{"formula": "CsZnP", "sg": "P63/mmc", "xc": "PBEsol", "formation energy [eV/atom]": -0.41}
{"formula": "Sr3Ga2O6", "sg": "I4/mmm", "xc": "PBEsol", "formation energy [eV/atom]": -2.49}
{"formula": "SrMgAsBr", "sg": "P4/nmm", "xc": "MACE-MPA-0 (machine-learned potential)", "formation energy [eV/atom]": -1.28}
{"formula": "SnGe2Pb2", "sg": "Cm", "xc": "r2SCAN", "formation energy [eV/atom]": 0.16}
{"formula": "BaOs2O6", "sg": "P-31m", "xc": "BEEF-vdW", "formation energy [eV/atom]": -1.49}
{"formula": "In3PAsSb", "sg": "Imm2", "xc": "PBEsol", "formation energy [eV/atom]": -0.13}
{"formula": "NiAuAl2", "sg": "R3m", "xc": "HSE06", "formation energy [eV/atom]": -0.15}
{"formula": "Na2PtSe2", "sg": "Cmc21", "xc": "GAM", "remark": "doubtful: it includes the strain energy of another functional's geometry", "formation energy [eV/atom]": -0.64}